Computed values

* Co₅IrSc₆ (#65): r²SCAN shear modulus G 69.8 GPa, Young's modulus 173 GPa, Poisson's ratio ν 0.24, ρ_calc 6.66 g cm⁻³, bulk modulus B 111 GPa, universal anisotropy index A^U 0.04
* CoGa₂Se₄ (#164): r²SCAN+rVV10 shear modulus G 21.6 GPa, Young's modulus 55.3 GPa, Poisson's ratio ν 0.28, ρ_calc 5.52 g cm⁻³, bulk modulus B 37.9 GPa, universal anisotropy index A^U 2.5
* F₁₀RbSm₃ (#225): r²SCAN shear modulus G 42.3 GPa, Young's modulus 110 GPa, Poisson's ratio ν 0.30, ρ_calc 5.77 g cm⁻³, bulk modulus B 89.7 GPa, universal anisotropy index A^U 0.04
* FeIn₃Rh₄ (#123): r²SCAN shear modulus G 71.1 GPa, Young's modulus 189 GPa, Poisson's ratio ν 0.33, ρ_calc 10.7 g cm⁻³, bulk modulus B 181 GPa, universal anisotropy index A^U 0.82
* AgAl₂Ga₅ (#1): r²SCAN shear modulus G 22.1 GPa, Young's modulus 59.9 GPa, Poisson's ratio ν 0.36, ρ_calc 5.99 g cm⁻³, bulk modulus B 67.7 GPa, universal anisotropy index A^U 0.40
* BaCaPd8B2 (P6/mmm): r²SCAN shear modulus G 47.5 GPa, Young's modulus 126 GPa, Poisson's ratio ν 0.33, ρ_calc 8.73 g cm⁻³, bulk modulus B 123 GPa, universal anisotropy index A^U 0.19
* AsGeTe₃ (#11): r²SCAN+rVV10 shear modulus G 15.5 GPa, Young's modulus 40.4 GPa, Poisson's ratio ν 0.30, ρ_calc 6.15 g cm⁻³, bulk modulus B 32.2 GPa, universal anisotropy index A^U 1.1
* ScHfRh2 (P4/mmm): r²SCAN shear modulus G 22.0 GPa, Young's modulus 63.2 GPa, Poisson's ratio ν 0.43, ρ_calc 10.5 g cm⁻³, bulk modulus B 160 GPa, universal anisotropy index A^U 21
* La₆NiSb₂ (#189): r²SCAN+rVV10 shear modulus G 21.2 GPa, Young's modulus 55.0 GPa, Poisson's ratio ν 0.30, ρ_calc 6.83 g cm⁻³, bulk modulus B 45.4 GPa, universal anisotropy index A^U 0.22
* α-AgO₃V (#15): r²SCAN shear modulus G 9.8 GPa, Young's modulus 27.2 GPa, Poisson's ratio ν 0.39, ρ_calc 4.76 g cm⁻³, bulk modulus B 35.6 GPa, universal anisotropy index A^U 3.1 [measured: AgO3V (orthorhombic): density 5200 kg/m³]
* La3Cu3Ga (Cmcm): r²SCAN shear modulus G 17.8 GPa, Young's modulus 48.7 GPa, Poisson's ratio ν 0.37, ρ_calc 7.07 g cm⁻³, bulk modulus B 60.7 GPa, universal anisotropy index A^U 0.27
* GeLa₄Te₃ (#139): r²SCAN+rVV10 shear modulus G 32.5 GPa, Young's modulus 82.5 GPa, Poisson's ratio ν 0.27, ρ_calc 6.34 g cm⁻³, bulk modulus B 60.1 GPa, universal anisotropy index A^U 2.4
* Al₉Ca₃Mg₂ (#71): r²SCAN shear modulus G 33.0 GPa, Young's modulus 82.8 GPa, Poisson's ratio ν 0.25, ρ_calc 2.29 g cm⁻³, bulk modulus B 55.6 GPa, universal anisotropy index A^U 0.55
* RhScSi (#189): r²SCAN shear modulus G 88.9 GPa, Young's modulus 226 GPa, Poisson's ratio ν 0.27, ρ_calc 6.21 g cm⁻³, bulk modulus B 162 GPa, universal anisotropy index A^U 0.23
* Y3Sc4S8 (C2/m): r²SCAN shear modulus G 56.8 GPa, Young's modulus 140 GPa, Poisson's ratio ν 0.24, ρ_calc 3.80 g cm⁻³, bulk modulus B 88.4 GPa, universal anisotropy index A^U 0.82
* AuBa₃Ca (#221): r²SCAN shear modulus G 8.7 GPa, Young's modulus 22.2 GPa, Poisson's ratio ν 0.28, ρ_calc 4.00 g cm⁻³, bulk modulus B 16.8 GPa, universal anisotropy index A^U 0.06